Simulation summary

[RPBE//r²SCAN+rVV10] structurally rearranged, initially clean (001) face of monoclinic HfO2 with 2.8 oxygen atoms per square nanometer each replaced by 2 F, reaction O(surface) + F2(g) → 2 F(surface) + 1/2 O2(g), 1.05 nm² surface cell (remark: not checked against measurements): mean reaction energy (from zero up to this coverage) = -5.17 eV
[DFT-r2SCAN] glassy Ga2O3, O atom (bonded to 4 Ga; to 3 Ga without the defect; 3.32 Å from the defect) at an O vacancy (charge +2; the missing O was bonded to 3 Ga; nearest metals Ga at 2.2 Å, Ga at 2.3 Å, Ga at 2.7 Å, Ga at 3.3 Å and Ga at 3.8 Å) (remark: such values missed their lab check; a learned potential made the glass): quadrupole coupling C_Q of ¹⁷O = 1.86 MHz, field-gradient asymmetry η = 0.83
[HSE06-D3(BJ)//r²SCAN+rVV10] amorphous Si3N4 film surface with NH2 and NH site densities of 4.3 and 4.3 nm⁻², respectively, reaction [C3H6Cl2Si]H* + RuO4 → [C3H6Cl2Si]ORuO2(OH)* at a full inhibitor layer of trichloro(propyl)silane (bound by Si(nPr)Cl3 + H* → SiC3H7Cl2* + HCl; 2.6 per nm²), less one molecule per cell,, 1.16 nm² supercell (remark: not checked against measurements; its edge-sharing tetrahedra may be unusually reactive; one patch of a glass that a learned potential made; the slab has a lower form): reaction energy (from the separated reactants to the adsorbed products) = -1.82 eV
[r²SCAN+rVV10] surface-fluorinated wurtzite ZnO(10-10), θ(F) = 11.9 nm⁻², reaction Zn(NH3)* + NH3(g) → Zn(NH3)2* at a top Zn atom (originally bonded to 4 F and 1 O), 1.34 nm² surface cell (remark: not checked against measurements; the surface is metastable, as it has a lower form): reaction energy of the ligand's uptake = -1.44 eV
[transition-state theory on rev-vdW-DF2//r²SCAN+rVV10] bare Ru(0001), reaction [C3H8N]* + HfCp(NMe2)3 → NMe2* + [C3H8N]Hf(C5H5)(NMe2)2* (HfCp(NMe2)3 = (cyclopentadienyl)tris(dimethylamido)hafnium) at a full inhibitor layer of trimethylamine (bound by NMe3 → C3H8N* + ½ H2; 3.2 per nm²), less one molecule per cell,, 1.57 nm² cell, gas at 10 Pa (remark: not checked against measurements; an unconfirmed saddle; with estimated vibrations): log10 of the rate constant of the reaction from the adsorbed state in s⁻¹ (250 °C) = -9.1
[HSE06 on r²SCAN+rVV10 geometries] polar orthorhombic Hf0.5Zr0.5O2 (space group Pca2₁), (111) layer under equibiaxial strain of -3%, one Hf16Zr16O64 special quasi-random cell, domain-wall-free switching through Pbcm with oxygen displaced across the cation layers (remark: not checked against measurements): switching barrier = 144.0 meV per formula unit
[rev-vdW-DF2] reaction Hf(N(CH3)2)2N* → Hf(N(CH3)2)2* + N* on Hf/N-terminated HfN(100) (remark: this method missed its lab check; the program warned about an electronic state): activation barrier from the adsorbed reactant = 3.13 eV
[RPBE ΔSCF on r²SCAN+rVV10 geometries] bare NiAl (110) substrate, C atom (bonded to 3 H and N; C-N 1.47 Å; one of 6 alike) of intact adsorbed Ti(NMe2)4, areal coverage of 1.08 per square nanometer (remark: its lab check passed, but had no case like this): core-level C 1s binding energy (from the Fermi level, calibrated to one measured line) = 285.39 eV
[r²SCAN molecular dynamics] SiO2 in the α-cristobalite phase with 4.9 F atoms per nm² on its (101) facet, recoil ejection of O from the surface, kick 50° from the outward normal at a random open azimuth to the O atom, which has 2 O-Si bonds to the surface and lies 1.42 Å below the highest atom, 1.63 nm² cell at 0 K (remark: not checked against measurements; it probably has to squeeze past another atom; from the kinematics of one elastic head-on hit from behind, so not a sputtering threshold): minimum He ion energy to give the threshold recoil = 21.4 eV, minimum Ne ion energy to give the threshold recoil = 13.9 eV, minimum Ar ion energy to give the threshold recoil = 16.8 eV, minimum Kr ion energy to give the threshold recoil = 25.4 eV, minimum Xe ion energy to give the threshold recoil = 35.3 eV, minimum electron energy to give the threshold recoil = 91.6 keV
[B2GP-PLYP-D3(BJ)//ωB97X-D3(BJ)] reaction CFBr3(g) + e⁻ → CFBr2⁺(g) + Br(g) + 2e⁻ (remark: this method's mean absolute error is over its lab check's limit): thermochemical threshold energy at 0 K = 10.42 eV
[B3LYP-D4/C-PCM] second activated complex formed as F⁻ breaks the Si–Ge bond of SiH2(OH)-Ge(GeH3)3 (a cluster mimicking SiGe) in aqueous solution, 3 further explicit waters, etchant at 1 mol/L, associative path; at this point: Si-Ge breaks: Si-Ge distance (bond to the leaving group) = 2.754 Å, magnitude of the imaginary frequency = 62 cm-1
[ωB97M-V/SMD//B3LYP-D4] reaction of HF with GeHF2–SiH3 (model compound for SiGe) that cleaves the Ge–Si linkage in aqueous solution, adduct-free direct pathway, 1 M etchant, 3 added explicit waters (remark: this method missed its lab check; the change with temperature is unreliable; ωB97M-V's barriers for Ge and SiGe are far above those from measured etch rates): Gibbs energy barrier at 80 °C (largest rise from the reactants or any minimum reached first) = 194.9 kJ/mol, log10 of the Eyring rate per bond in s⁻¹ (80 °C, 1 mol/L of etchant) = -16.0